Computed values

Within r²SCAN+rVV10, o-ZrO₂ (Pca2₁, polar) (in-plane lattice fixed to the polar phase's (101) plane at -2% biaxial strain, most stable orientation of this phase) is found to have an effective coordination of Zr atoms of 6.8, an average bond distance of Zr to its bonded neighbors of 2.133 Å, an effective coordination of O atoms of 3.4 and an average bond distance of O to its bonded neighbors of 2.131 Å. antipolar orthorhombic (Pbca) ZrO2 with N on 3.12% of the anion sites and F on 3.12% of the anion sites (stress-free, Zr32O60N2F2 cell) was studied in r²SCAN+rVV10, where its effective coordination of Zr atoms equals 6.8, its average bond distance of Zr to its bonded neighbors equals 2.152 Å, its effective coordination of O atoms equals 3.4, its average bond distance of O to its bonded neighbors equals 2.149 Å, its effective coordination of N atoms equals 4.0 and its average bond distance of N to its bonded neighbors equals 2.109 Å. perovskite SrZrO3 with 1 Sc for Zr and 1 F for O in 8 formula units (lowest arrangement found, stress-free, space group P1) was studied in r²SCAN+rVV10 (remark: not checked against measurements), where its Zr-site ECoN equals 6, its maximum displacement d_max of Zr from its ideal site equals 0.13 Å, its average length of the bonds to scandium equals 2.091 Å, its shortest Sc bond length equals 2.030 Å, its Sc-site ECoN equals 5.9 and its maximum displacement d_max of Sc from its ideal site equals 0.09 Å.